DFT results

[DFT (LDA)] orthorhombic PbTiCSn [Pmm2], pressure: 2 GPa: volume = 21 Å³/atom